PdSi on Si(001), with segregated S was studied in r2SCAN, where its interface energy equals 0.88 J/m².

Within r²SCAN+rVV10, tetragonal Sr₂Nb₅O₉(001) deposited on orthorhombic Si₂N₂O(010) (remark: this method failed a lab check: work of separation) is found to have a work of separation of 2.18 J/m².

Within r²SCAN+rVV10, TiO2-terminated BaTiO₃(001) (cubic perovskite structure) covered by Pt(111) (remark: this method failed a lab check: a work of adhesion's change between two substrates) is found to have a work of separation of 1.36 J/m², a work of adhesion (at most twice the metal's surface energy) of 1.36 J/m² and a contact angle of 111 degrees.

the TaN(10-10) (P-62m)/triclinic Ca₂V₂O₇(001) interface was studied in r²SCAN+rVV10 with HSE06 band edges (remark: this method failed a lab check: a barrier's change between two metals on one substrate), where its electron barrier equals 0.65 eV and its hole barrier equals 3.86 eV.